1. non-crystalline Ga-Zn oxide of metal composition Ga:Zn = 2:1, O atom (of a hydroxyl; neighbours Zn at 1.91 Å (which has 4 O), Ga at 2.03 Å (5 O); H at 0.974 Å; 0.97 Å from the defect) at interstitial H (charge +1; as a hydroxyl; nearest metals Zn at 2.4 Å, Zn at 2.5 Å, Ga at 2.6 Å, Zn at 2.7 Å and Ga at 3.0 Å): r2SCAN with half a core hole (remark: such values missed their lab check; a learned potential made the glass; includes a lasting rearrangement of the glass) change in oxygen K-edge X-ray absorption onset energy from that of the same atom without the defect 1.56 eV, shift in the center of gravity of the O K-edge absorption relative to the same atom without the defect 0.79 eV
2. amorphous In-Ga-Zn oxide (In:Ga:Zn = 1:3:2), O atom (of those within 4 Å) whose 1s level changes most at an O vacancy (charge +2): LAK with a full core hole on r2SCAN geometries (remark: such values missed their lab check; a learned potential made the glass; some sites include a lasting rearrangement of the glass) avg. O K-edge XAS ΔE_onset (5 sites bonded to 1 In + 2 Ga, ref. same atom without defect) -0.30 eV, ΔE_onset(O K-edge), defect minus pristine at the same atom, mean of 6 sites bonded to 1 In, 2 Ga and 1 Zn 0.20 eV, ΔE_onset(O K-edge), defect minus pristine at the same atom, mean of 3 sites bonded to 1 In, 1 Ga and 1 Zn -0.70 eV, ΔE_onset(O K-edge), defect minus pristine at the same atom, mean of 3 sites bonded to 1 In, 1 Ga and 2 Zn -0.03 eV
3. non-crystalline In-Ga oxide of metal composition In:Ga = 2:1, O atom (neighbours Ga at 1.88 Å (which has 5 O), In at 2.07 Å (5 O), In at 2.22 Å (6 O); 3.53 Å from the defect) at an O vacancy (charge +2; the missing O was bonded to 2 In and 1 Ga; nearest metals Ga at 2.6 Å, In at 2.6 Å, In at 2.8 Å, In at 3.2 Å and In at 3.4 Å): r2SCAN with a full core hole (remark: such values missed their lab check; a learned potential made the glass; includes a lasting rearrangement of the glass) change in oxygen K-edge X-ray absorption onset energy from that of the same atom without the defect -0.40 eV, shift in the center of gravity of the O K-edge absorption relative to the same atom without the defect -0.06 eV
4. amorphous In-Ga-Zn oxide (In:Ga:Zn = 2:1:3), O atom (of a hydroxyl; neighbours Ga at 1.90 Å (which has 4 O), In at 2.61 Å (6 O); H at 0.984 Å; 0.98 Å from the defect) at interstitial H (charge +1; as a hydroxyl; nearest metals Ga at 2.4 Å, In at 2.6 Å, In at 2.7 Å, In at 2.8 Å and In at 3.1 Å): r2SCAN with a full core hole (remark: such values missed their lab check; a learned potential made the glass) change in oxygen K-edge X-ray absorption onset energy from that of the same atom without the defect 1.77 eV, shift in the center of gravity of the O K-edge absorption relative to the same atom without the defect 1.02 eV
5. non-crystalline In-Ga oxide of metal composition In:Ga = 1:5, O atom (neighbours Ga at 1.87 Å (which has 4 O), Ga at 1.93 Å (4 O), Ga at 2.01 Å (4 O); 1.69 Å from the defect) at an O vacancy (charge +2; the missing O was bonded to 3 Ga; nearest metals Ga at 1.7 Å, Ga at 2.1 Å, Ga at 2.2 Å, Ga at 2.4 Å and Ga at 3.2 Å): r2SCAN with a full core hole (remark: such values missed their lab check; a learned potential made the glass) change in oxygen K-edge X-ray absorption onset energy from that of the same atom without the defect 0.15 eV, shift in the center of gravity of the O K-edge absorption relative to the same atom without the defect -0.73 eV
6. low-density amorphous structure of InGaZnO₄ at 5.24 grams per cubic centimetre, O atom (of a hydroxyl; neighbours Ga at 1.88 Å (which has 4 O), Zn at 2.17 Å (4 O); H at 0.972 Å; 0.97 Å from the defect) at interstitial H (charge +1; as a hydroxyl; nearest metals Ga at 2.4 Å, Zn at 2.7 Å, Zn at 2.9 Å, Zn at 2.9 Å and Ga at 3.1 Å): r2SCAN with half a core hole (remark: such values missed their lab check; a learned potential made the glass) change in oxygen K-edge X-ray absorption onset energy from that of the same atom without the defect 1.92 eV, shift in the center of gravity of the O K-edge absorption relative to the same atom without the defect 0.96 eV
7. a-InGaZnO (In:Ga:Zn = 1:2:1), O atom (of a hydroxyl; neighbours In at 2.17 Å (which has 5 O), In at 2.26 Å (6 O), Zn at 2.26 Å (5 O); H at 0.971 Å; 0.97 Å from the defect) at interstitial H (charge +1; as a hydroxyl; nearest metals In at 2.6 Å, Zn at 2.7 Å, In at 2.8 Å, Zn at 2.9 Å and In at 3.0 Å): LAK with a full core hole on r2SCAN geometries (remark: such values missed their lab check; a learned potential made the glass) change in oxygen K-edge X-ray absorption onset energy from that of the same atom without the defect 2.04 eV, shift in the center of gravity of the O K-edge absorption relative to the same atom without the defect 0.73 eV
8. amorphous In-Zn oxide (In:Zn = 2:1), O atom (of a hydroxyl; neighbours In at 2.22 Å (which has 6 O), In at 2.25 Å (6 O), In at 2.37 Å (6 O); H at 0.983 Å; 0.98 Å from the defect) at interstitial H (charge +1; as a hydroxyl; nearest metals In at 2.7 Å, In at 2.8 Å, Zn at 2.8 Å, In at 2.9 Å and In at 3.1 Å): r2SCAN with half a core hole (remark: such values missed their lab check; a learned potential made the glass) change in oxygen K-edge X-ray absorption onset energy from that of the same atom without the defect 1.97 eV, shift in the center of gravity of the O K-edge absorption relative to the same atom without the defect 1.17 eV
9. amorphous In-Ga-Zn oxide (In:Ga:Zn = 3:2:1), O atom (neighbours Ga at 1.83 Å (which has 4 O), Ga at 1.88 Å (4 O), Ga at 1.92 Å (5 O); 2.4 Å from the defect) at an O vacancy (charge 0; the missing O was bonded to 2 In and 2 Ga; nearest metals In at 1.9 Å, Ga at 2.2 Å, In at 2.3 Å, Ga at 2.4 Å and In at 2.9 Å): r2SCAN with half a core hole (remark: such values missed their lab check; a learned potential made the glass) change in oxygen K-edge X-ray absorption onset energy from that of the same atom without the defect -0.24 eV, shift in the center of gravity of the O K-edge absorption relative to the same atom without the defect -0.15 eV
10. non-crystalline Ga-Zn oxide of metal composition Ga:Zn = 1:2, O atom (neighbours Zn at 1.81 Å (which has 3 O), Ga at 1.86 Å (4 O), Zn at 1.99 Å (4 O); 2.44 Å from the defect) at an O vacancy (charge +2; the missing O was bonded to 1 Ga and 3 Zn; nearest metals Ga at 2.1 Å, Zn at 2.4 Å, Zn at 2.4 Å, Zn at 2.6 Å and Zn at 3.3 Å): r2SCAN with a full core hole (remark: such values missed their lab check; a learned potential made the glass; includes a lasting rearrangement of the glass) change in oxygen K-edge X-ray absorption onset energy from that of the same atom without the defect -0.85 eV, shift in the center of gravity of the O K-edge absorption relative to the same atom without the defect -0.04 eV
11. amorphous In-Ga-Zn oxide (In:Ga:Zn = 4:2:3), O atom (of a hydroxyl; neighbours Zn at 1.98 Å (which has 4 O), In at 2.17 Å (5 O), In at 2.58 Å (5 O); H at 0.982 Å; 0.98 Å from the defect) at interstitial H (charge +1; as a hydroxyl; nearest metals Zn at 2.5 Å, In at 2.6 Å, In at 2.9 Å, In at 3.1 Å and Ga at 3.2 Å): r2SCAN with half a core hole (remark: such values missed their lab check; a learned potential made the glass) change in oxygen K-edge X-ray absorption onset energy from that of the same atom without the defect 2.08 eV, shift in the center of gravity of the O K-edge absorption relative to the same atom without the defect 0.97 eV
12. amorphous In-Ga oxide (In:Ga = 1:2), O atom (of a hydroxyl; neighbours Ga at 1.87 Å (which has 4 O), Ga at 2.20 Å (5 O), Ga at 2.31 Å (5 O); H at 1.008 Å; 1.01 Å from the defect) at interstitial H (charge +1; as a hydroxyl; nearest metals Ga at 2.2 Å, Ga at 2.4 Å, Ga at 2.7 Å, Ga at 2.7 Å and Ga at 2.8 Å): r2SCAN with a full core hole (remark: such values missed their lab check; a learned potential made the glass; includes a lasting rearrangement of the glass) change in oxygen K-edge X-ray absorption onset energy from that of the same atom without the defect 1.24 eV, shift in the center of gravity of the O K-edge absorption relative to the same atom without the defect 0.82 eV